Computed values

1. dissociation of adsorbed Al(C2H5)2Cl into adsorbed Al(C2H5)Cl and C2H5 on the Al-terminated Ni2Al3(10-11) surface: rev-vdW-DF2 (remark: this method puts whole depositions too far uphill) surface reaction energy ΔE, each adsorbate in its own cell -0.35 eV
2. Si3H8* → SiH3SiHSiH3* + H* step on PtSi(011) with Si termination, axes b < a < c, and 5.1 F per nm² preadsorbed, periodic surface cell of 1.58 square nanometres: rev-vdW-DF2 (remark: not checked against measurements; it may split as it lands) surface reaction energy ΔE, each adsorbate in its own cell 0.01 eV
3. step H2O* + Cl* → HCl* + OH* on Ir(111) with a preadsorbed Cl coverage of 7.8 nm⁻², periodic surface cell of 1.03 square nanometres: RPBE//rev-vdW-DF2 (remark: not checked against measurements; the layer rearranges into a higher form than its reference, and a lower one may exist; the search may have missed a lower arrangement of the layer) surface reaction energy ΔE, each adsorbate in its own cell 0.63 eV
4. bare ZrN(100), etch step *Zr + *NH2 + HF(g) → *Zr-F + NH3(g) (HF turning NH2 into NH3; once the site has reacted with 2 HF), 1.36 nm² cell: rev-vdW-DF2//r2SCAN+rVV10 (remark: not checked against measurements; other bonds change too) reaction energy ΔE = E(separated products) − E(separated reactants), best site found -0.60 eV
5. reaction SiCl* → Cl* + Si* on Si-terminated TaSi2(10-12) precovered with 11.8 Si per nm², periodic surface cell of 1.53 square nanometres: r2SCAN+rVV10//rev-vdW-DF2 (remark: not checked against measurements; the surface itself rearranges; the layer rearranges into a higher form than its reference, and a lower one may exist) surface reaction energy ΔE, each adsorbate in its own cell -0.30 eV
6. Al(N(CH3)2)3* + ZrBr4* → Al(N(CH3)2)3Br* + ZrBr3* on Al-terminated D0_23 ZrAl3(110): r2SCAN+rVV10//rev-vdW-DF2 (remark: this method puts whole depositions too far uphill) surface reaction energy ΔE, each adsorbate in its own cell 0.93 eV
7. Ga2O3 with an amorphous structure, reaction Ga-O + NH3 → Ga-NH2 + H-O of one molecule with one Ga-O bond, local geometry of one site selected for a low transition state: Ga–O 1.78 Å, Ga–O–Ga 140°, 4 O nearest neighbours at the attacked Ga, 2 Ga at the leaving O: PBE0-D3(BJ) on r2SCAN+rVV10 geometries (remark: the same calculation in r2SCAN+rVV10 missed its lab check on reaction energies; a learned potential made the glass; other bonds change too; the search is unsure in glasses with a metal; the attacked bond doesn't fully break) ΔE_rxn (vs. free molecule + empty glass, negative = favourable) -0.54 eV
8. step H2O* + Br* → HBr* + OH* on Mo(321) with a preadsorbed Br coverage of 6.3 nm⁻², periodic surface cell of 1.11 square nanometres: optB88-vdW//rev-vdW-DF2 (remark: not checked against measurements) surface reaction energy ΔE, each adsorbate in its own cell 0.61 eV